First-principles data

Crystal	Symmetry	System	Theory	Surface energy per unit area [J/m^2]
Fe3Ir5B2	P4/mbm	(310) surface	r2SCAN meta-GGA	2.22